Simulation summary

ZrTiS4 (P-6m2, no. 187) by DFT-LDA (remark: doubtful: it includes the strain energy of another functional's geometry) -> ΔEf -1.39 eV atom⁻¹
WMoN2 (Pmm2, no. 25), +0.75% strain applied along the [100] axis by vdW-DF-cx -> average DOS within approximately ±0.2 eV of the Fermi level 0.523 states/eV per atom, average vF 5.487 10⁵ m/s, strain energy per atom 1.036 meV/atom, uniaxial stress σ (positive in tension) 4.151 GPa
Cu4SnP10 (R3m) by PBE+D3 -> calculated smallest direct gap 0.795 eV
Cs4InNbBr12 (R-3m, no. 166), -0.8% strain applied along the [11-20] axis by DFT (PBEsol) (remark: doubtful) -> directional harmonic mean hole mass ⟨1/mh*⟩⁻¹ 2.176 m_e